{"formula": "lone Zn adatom at a square-microfaceted A step on Rh(111)", "xc": "r²SCAN+rVV10", "remark": "this method missed its lab check on barriers; the slab's magnetism may be an artefact", "hopping barrier on the upper terrace [eV]": 0.110, "hopping barrier along the step's foot [eV]": 0.475, "barrier for descending the step by a hop, from its upper edge [eV]": 0.288, "Ehrlich-Schwoebel barrier by a hop (descent saddle less terrace saddle) [eV]": 0.244, "barrier for descending the step by exchange, from its upper edge [eV]": 0.705, "Ehrlich-Schwoebel barrier by exchange (descent saddle less terrace saddle) [eV]": 0.661}
{"formula": "a single Pd adatom at a B step (with a triangular microfacet) of Zn(0001)", "xc": "DFT (PBEsol)", "remark": "the same calculation in r2SCAN+rVV10 missed its lab check on barriers; the adatom is metastable, as it's lower once it enters or rearranges the surface", "hopping barrier on the upper terrace [eV]": 0.216, "hopping barrier along the step's foot [eV]": 0.176, "barrier for descending the step by a hop, from its upper edge [eV]": 0.472, "Ehrlich-Schwoebel barrier by a hop (descent saddle less terrace saddle) [eV]": 0.547, "barrier for descending the step by exchange, from its upper edge [eV]": 0.005, "Ehrlich-Schwoebel barrier by exchange (descent saddle less terrace saddle) [eV]": 0.080}
{"formula": "a single Zr adatom at a B step (with a triangular microfacet) of Ru(0001)", "xc": "r²SCAN+rVV10", "remark": "this method missed its lab check on barriers; the slab's magnetism may be an artefact", "hopping barrier on the upper terrace [eV]": 0.387, "hopping barrier along the step's foot [eV]": 0.266}
{"formula": "isolated Ni adatom at the B-type step (triangular microfacet) on Pd(111)", "xc": "RPBE", "remark": "the same calculation in r2SCAN+rVV10 missed its lab check on barriers; the slab's magnetism may be an artefact", "hopping barrier on the upper terrace [eV]": 0.144, "hopping barrier along the step's foot [eV]": 0.330, "barrier for descending the step by a hop, from its upper edge [eV]": 0.630, "Ehrlich-Schwoebel barrier by a hop (descent saddle less terrace saddle) [eV]": 0.503, "barrier for descending the step by exchange, from its upper edge [eV]": 0.205, "Ehrlich-Schwoebel barrier by exchange (descent saddle less terrace saddle) [eV]": 0.078}